Task: estimate the rev-vdW-DF2//r2SCAN+rVV10 result for MoO<sub>2</sub>Cl<sub>2</sub> on AlN(10-10) capped by one F per surface Al and one H per surface N (coverage 1.08 per nm², intact) (remark: not checked against measurements).
Answer: adsorption energy, defined as E(adsorbate/surface) − E(surface) − E(free adsorbate) -0.61 eV

Task: estimate the HSE06-D3(BJ)//r2SCAN+rVV10 with a ωB97M-V cluster correction result for the reaction O-SiMe(OMe)2* + H2O → O-SiMe(OH)(OMe)* + MeOH (co-reactant's ligand exchange; following O-H* + SiMe(OMe)3 → O-SiMe(OMe)2* + MeOH; the grafted Si is bonded to one O of the surface) on hydroxylated α-cristobalite SiO<sub>2</sub>(101) (single silanols, 4.9 OH/nm²) (1.63 nm² cell) (remark: not checked against measurements).
Answer: pre-reaction adsorption energy (negative = energetically favorable) -0.70 eV, reaction energy with reactants and products at infinite separation 0.12 eV, E(adsorbed products before desorption) − E(separated reactants) -0.68 eV and energy of desorption of the volatile reaction product 0.80 eV

Q: What does r2SCAN+rVV10 give for a neutral B atom on Al's site in AlN(0001)-(2×2):H with N adatoms (1.00 nm² cell) (remark: this method missed its lab check)?
A: The segregation energy from the fifth atomic plane to a covered site in the topmost plane (negative means favourable) is -0.93 eV.

Q: What does r2SCAN give for an O atom (bonded to 1 In and 2 Ga; 2.61 Å from the defect) at interstitial H (charge -1; as H on metal; nearest metals Ga at 1.7 Å, In at 2.1 Å, Ga at 2.5 Å, Ga at 3.1 Å and Ga at 3.4 Å) in amorphous oxide of In and Ga in the atomic ratio 1:2 (remark: such values missed their lab check; a learned potential made the glass; usually not the lowest form at this charge)?
A: The nuclear quadrupole coupling constant C_Q of ¹⁷O is 5.24 MHz and the η<sub>Q</sub> is 0.71.

Q: What does HSE06 give for the tetragonal polymorph of HfO<sub>2</sub> (P42/nmc) with 3.12% of its cation sites taken by Sc and 3.12% by P (stress-free, one quasi-random Hf30ScPO64 cell) (remark: the same calculation in r2SCAN+rVV10 missed its lab check; the tetragonal cell is distorted, and is tetragonal only on average; the cell is held, and may deform if free; linear only in small fields)?
A: The average low-frequency dielectric constant at constant strain is 38.6, the smallest principal component of the clamped static dielectric tensor is 21.4, the median principal value of the static relative permittivity tensor, constant strain is 44.6 and the largest principal static relative permittivity ε^S is 49.9.

Task: estimate the LAK on r2SCAN geometries result for an In atom (bonded to 5 O at 2.06 to 2.21 Å) in non-crystalline In–Ga–Zn oxide with [In]:[Ga]:[Zn] = 2:1:3 (defect-free, quenched sample 7) (remark: such values missed their lab check, which had only other elements; a learned potential made the glass; the sign means little, as η is near 1).
Answer: ¹¹⁵In nuclear quadrupole coupling constant (C_Q) -200 MHz

Q: What does transition-state theory on r2SCAN+rVV10 with PBEsol's prefactor give for a single Co adatom on two layers of pseudomorphic Ti on Ta(110) (remark: not checked against measurements; functionals disagree on its spin; the added element's arrangement is assumed)?
A: The rate constant k<sub>hop</sub>(25 °C) per path, easiest direction is 1.8e+07 s⁻¹, the rate constant k<sub>hop</sub>(100 °C) per path, easiest direction is 1.9e+08 s⁻¹, the rate constant k<sub>hop</sub>(250 °C) per path, easiest direction is 2.9e+09 s⁻¹ and the rate constant k<sub>hop</sub>(400 °C) per path, easiest direction is 1.3e+10 s⁻¹.

Task: estimate the harmonic transition-state theory on rev-vdW-DF2 result for *PF<sub>2</sub> → *PF + *F on the Co/Si-terminated CoSi<sub>2</sub>(110) facet (remark: this method missed its lab check on barriers).
Answer: log10(k<sub>1</sub>/s⁻¹), forward step, T = 200 °C 7.2, log10(k<sub>1</sub>/s⁻¹), forward step, T = 300 °C 8.3, log10(k<sub>1</sub>/s⁻¹), forward step, T = 400 °C 9.0 and log10 of the backward rate constant in site⁻¹ s⁻¹ at 300 °C and unit coverages 2.3

Task: estimate the r2SCAN+rVV10 result for Ca-doped Sr<sub>5</sub>Ti<sub>4</sub>O<sub>13</sub> (Ruddlesden-Popper phase, 2 Sr replaced per 2 formula units) (lowest arrangement found, stress-free, space group Cc) (remark: not checked against measurements).
Answer: maximum displacement of oxygen atoms from their ideal sites 0.36 Å

Q: What does r2SCAN give for P21/c Hf<sub>0.75</sub>Zr<sub>0.25</sub>O<sub>2</sub> with 6.25% of the cations replaced by Ti (stress-free, one quasi-random Hf23Zr7Ti2O64 cell) (remark: not checked against measurements)?
A: The average high-frequency dielectric constant ε<sub>∞</sub> is 4.74.

Task: estimate the r2SCAN on r2SCAN+rVV10 geometries result for a C atom (in C5H7O2; bonded to O and 2 C; one of 2 alike) of reacted acetylacetone (enol) (split into C5H7O2 (on Al) and H (on O)) on bare α-Al2O3(1-102) (coverage 0.82 per nm²) (remark: other products may be lower).
Answer: net Bader charge of the carbon atom in the ground state 0.78 e and CLS_max − CLS_min for C 1s over like atoms (initial state) 0.29 eV

Q: What does B3LYP-D4/C-PCM give for the second transition state in the aqueous cleavage of the Si-O bond of Si(OH)3-OPO(OH)2 (a cluster model of phosphosilicate glass) by OH⁻ with N(CH3)4⁺ (3 further explicit waters, etchant at 1 mol/L, its parts already together, associative path; at this point: Si-O breaks)?
A: The Si(central)–O(leaving) bond length is 2.222 Å and the modulus of the imaginary frequency ω<sub>i</sub> is 166 cm^-1.

Task: estimate the DD-RSH-CAM result for a Li-for-B substitution (Li<sub>B</sub>) in Al<sub>7</sub>BN<sub>8</sub> [Cm, No. 8] (an ordered alloy).
Answer: shortest Li–N separation, defect charge -1 2.01 Å, off-centre displacement of the Li atom at charge -1 0.30 Å, shortest Li–N separation, defect charge -2 2.05 Å and off-centre displacement of the Li atom at charge -2 0.06 Å

Q: What does PBEsol ΔSCF on HSE06 geometries give for an Al atom (bonded to 3 N at 1.87 to 1.93 Å; 1.9 Å from the defect's centre; 3.5 Å into the Al0.25Ga0.75N from the interface at the Ga face (0001) of Al0.25Ga0.75N) at an N vacancy (charge 0; spin moment 1 μB; 4.0 Å into the Al0.25Ga0.75N from the interface at the Ga face (0001) of Al0.25Ga0.75N) in a stack of (0001) Al<sub>0.25</sub>Ga<sub>0.75</sub>N capped with Al<sub>2</sub>O<sub>3</sub> (remark: atoms' shifts narrowly missed their lab check; one small model of the interface; the glass has partly ordered; the mean of any spin-split line; includes a move of the unpaired electrons, which photoemission may not show; the frozen core made Al's shifts 12% off in test molecules)?
A: The Al 2p core-level shift (CLS) referenced to the same atom in the defect-free cell is 0.07 eV.

Task: estimate the r2SCAN on HSE06 geometries result for a substitutional Zr dopant (Zr<sub>C</sub>) in diamond (carbon) (charge -1, spin 1/2, about D2d symmetry, nucleus: C with 4 C at 1.49 to 1.57 Å, 2.58 Å from the atom with the most spin, mean of 4 alike).
Answer: Voronoi spin population of the atom 0.006 electrons

Q: What does harmonic transition-state theory on RPBE//rev-vdW-DF2 give for the elementary step NH<sub>3</sub>(ads) + Br(ads) → NH<sub>2</sub>(ads) + HBr(ads) on D023-ZrAl<sub>3</sub>(110) (Al termination)?
A: The log10 k<sub>fwd</sub> (s⁻¹ per site, unit coverages) at 200 °C is -3.5, the log10 k<sub>fwd</sub> (s⁻¹ per site, unit coverages) at 300 °C is -0.9, the log10 k<sub>fwd</sub> (s⁻¹ per site, unit coverages) at 400 °C is 1.0 and the log10 of the backward rate constant in site⁻¹ s⁻¹ at 300 °C and unit coverages is 7.9.

Q: What does r2SCAN+rVV10 give for TiO<sub>2</sub> in the rutile structure with Ti partially replaced by In and P (1 and 1, respectively, in 16 formula units) (lowest arrangement found, stress-free, space group Cm, the ideal rutile cell's axes a ≤ b) (remark: not checked against measurements)?
A: The a-axis lattice constant is 4.594 Å, the length of lattice vector b is 4.594 Å, the lattice constant c is 2.952 Å, the V/Z is 31.14 Å3 and the max. cell-angle deviation from 90° is 0.9 deg.

Q: What does HSE06 give for a Ga atom (bonded to 4 O at 1.80 to 2.01 Å and 1 F at 2.04 Å; bonded to the added F; 5.3 Å into the amorphous InGaZnO4 from the interface) at an O vacancy with added F (charge +1; 6.3 Å into the amorphous InGaZnO4 from the interface) in a stack of amorphous Al<sub>2</sub>O<sub>3</sub> on an amorphous InGaZnO<sub>4</sub> substrate (remark: one small model of the interface)?
A: The IAO partial charge on Ga in the ground state is 1.08 e.

Task: estimate the PBEsol result for Hf<sub>0.5</sub>Zr<sub>0.5</sub>O<sub>2</sub>:Sr (Pca2₁, 3.12% cation-site substitution, 1.56% of O sites vacant for charge balance) ((001) film at 0% biaxial strain, one quasi-random Zr16Hf15SrO63 cell, uniform polarization reversal with oxygen crossing the cation planes, through Pbcm) (remark: the same calculation in r2SCAN+rVV10 missed its lab check; real films switch at far lower fields).
Answer: E<sub>c</sub> (intrinsic, max. path slope, forward) 17.2 MV/cm and intrinsic coercive field for backward switching, from the steepest slope of the energy path 17.8 MV/cm

Task: estimate the r2SCAN ΔSCF on HSE06 geometries result for a Ga atom (bonded to 4 O at 1.82 to 1.92 Å; 3.4 Å from the defect's centre; 4.1 Å into the amorphous InGaZnO4 from the interface) at an O vacancy (charge +2; 2.4 Å into the amorphous InGaZnO4 from the interface) in a stack of amorphous HfO2 on amorphous InGaZnO4 (remark: atoms' shifts narrowly missed their lab check; one small model of the interface; includes a wider rearrangement of the stack; atoms move off their sites).
Answer: ΔE<sub>B</sub>(Ga 2p) referenced to the average line position inside the a-InGaZnO<sub>4</sub> layer without the defect 0.52 eV

Task: estimate the RPBE result for a (Si2Ga)≡N• dangling bond near the Si<sub>3</sub>N<sub>4</sub>/polar Al<sub>0.25</sub>Ga<sub>0.75</sub>N interfaces (1.1 Å into the amorphous Si3N4 from interface 1, the metal face, (0001), of Al0.25Ga0.75N against Si3N4, total charge 0, reaction: N• + H2 → N-H + H) (remark: one path at one site in one model; not checked against measurements).
Answer: reaction energy at infinite separation of reactants and products 0.86 eV

Q: What does r2SCAN give for indium phosphide [P6<sub>3</sub>mc, No. 186] (wurtzite structure, in tension along [10-10], other stresses relaxed)?
A: The elastic strain energy per atom under a tensile strain of 1% is 0.7 meV per atom, the elastic strain energy per atom under a tensile strain of 2.5% is 4.6 meV per atom, the elastic strain energy per atom under a tensile strain of 5% is 18.2 meV per atom, the elastic strain energy per atom under a tensile strain of 7.5% is 40.2 meV per atom, the elastic strain energy per atom under a tensile strain of 10% is 69.8 meV per atom and the elastic strain energy per atom under a tensile strain of 12.5% is 106.0 meV per atom.

Task: estimate the binary-encounter-Bethe (BEB) theory on G0W0 levels//ωB97X-D3(BJ) result for gaseous HfHF (name: fluorohydridohafnium) (remark: not checked against measurements; spin-contaminated).
Answer: Maxwellian electron-impact ionization rate coefficient at T<sub>e</sub> = 2 eV 1e-15 m³/s, Maxwellian electron-impact ionization rate coefficient at T<sub>e</sub> = 3 eV 4.8e-15 m³/s, Maxwellian electron-impact ionization rate coefficient at T<sub>e</sub> = 5 eV 2e-14 m³/s and Maxwellian electron-impact ionization rate coefficient at T<sub>e</sub> = 10 eV 7.1e-14 m³/s

Q: What does rev-vdW-DF2 give for an adlayer of iPr-dad on Al-terminated NiAl(100) (1.49 nm² cell, iPr-dad: 1,4-diisopropyl-1,4-diazabutadiene)?
A: The Φ(θ = 0.7 nm⁻²) is 3.42 eV, the average net Bader charge on each adsorbate at 0.7 nm^-2 is -1.84 e, the Φ(θ = 1.3 nm⁻²) is 2.89 eV, the average net Bader charge on each adsorbate at 1.3 nm^-2 is -1.88 e, the Φ(θ = 2.0 nm⁻²) is 2.48 eV and the average net Bader charge on each adsorbate at 2.0 nm^-2 is -1.90 e.

Task: estimate the DLPNO-CCSD(T)/CBS//B3LYP-D4 plus ωB97M-V/SMD solvation with no outer waters result for the aqueous equilibrium [Ge(OH)6]²⁻ + C6H6O ⇌ [Ge(C6H5O)(OH)5]²⁻ + H2O (ligand, in any protonation state: phenolate) (remark: not checked against measurements, and ωB97M-V/SMD's mean absolute error on binding constants is 9.3 log units).
Answer: log K<sub>eq</sub> at 25 °C 0.9

Task: estimate the detailed balance with unit sticking on r2SCAN+rVV10//rev-vdW-DF2 result for Al(C2H5)2(hfac) adsorbed on Al/Cu-terminated θ-CuAl2(101) (hfac: hexafluoroacetylacetonate) (remark: the same calculation in rev-vdW-DF2 missed its lab check on binding energies).
Answer: lg(k<sub>des</sub>/s⁻¹) at T = 200 °C -1.7, lg(k<sub>des</sub>/s⁻¹) at T = 300 °C 2.1 and lg(k<sub>des</sub>/s⁻¹) at T = 400 °C 4.7

Task: estimate the HSE06 on r2SCAN geometries result for an Ta atom inserted into amorphous InGaZnO<sub>4</sub> (charge +5, Fermi level at mid-gap, mean over cells' lowest sites) (remark: not checked against measurements; a learned potential made the glass).
Answer: solution energy referenced to the isolated Ta atom -17.37 eV

Q: What does HSE06 give for Ga_Si near the interface of the Si<sub>3</sub>N<sub>4</sub>-capped polar faces of GaN (4.0 Å into the amorphous Si3N4 from interface 1, the Ga face, (0001), of GaN against Si3N4, at a site bonded to 4 N, Fermi level at the VBM of GaN, against α-Ga and Si) (remark: one site in one model; a hybrid's energy for a metal is a doubtful reference; not checked against measurements)?
A: The E^f (q = 0) is 4.12 eV and the E^f (q = -1) is 4.95 eV.

Task: estimate the PBEsol result for the band of the C-N stretch of NH bonded to C and Si (mixed with the rock of CH3 bonded to C; Si-N stretch of NH bonded to C and Si; one mode per cell) at the reacting site before the step O-SiH2(NHtBu)* + H2O → O-SiH2(OH)* + tBuNH2 (earlier: SiH2(NHtBu)2 binds at O-H and loses NHtBu as tBuNH2) on amorphous InGaZnO4 with 6.9 OH per nm² (1.2 nm² cell) (remark: such values missed their lab check in r2SCAN+rVV10; one small patch, and a learned potential made the glass).
Answer: vibrational frequency in the harmonic approximation 979 cm^-1

Task: estimate the binary-encounter-Bethe (BEB) theory on G0W0 levels//ωB97X-D3(BJ) result for gaseous CrO2(NEtMe)2 (name: bis(ethylmethylamido)dioxochromium) (remark: not checked against measurements).
Answer: maximum total electron-impact ionization cross section 29.2 Å² and energy of the electron-impact ionisation cross-section maximum 80 eV

Task: estimate the r2SCAN result for In on Si's site next to interstitial Ni in diamond cubic Si [Fd-3m] (in its lowest form at each charge).
Answer: acceptor ionization energy (0/1-) 0.38 eV, pressure coefficient of the (0/-1) transition level relative to the valence band maximum -14 meV/GPa and linear pressure coefficient of E<sub>CBM</sub> − ε(0/-1) -3 meV/GPa

Task: estimate the rev-vdW-DF2 on r2SCAN+rVV10 geometries result for one N2 molecule in As<sub>2</sub>Se<sub>3</sub> in the amorphous state (at one cell's lowest site, centred 2.8 Å from the nearest atom of the undisturbed glass, closest contact N to As 3.12 Å) (remark: not checked against measurements; a learned potential made the glass).
Answer: E<sub>sol</sub> (vs. free gas, < 0 if bound) -0.10 eV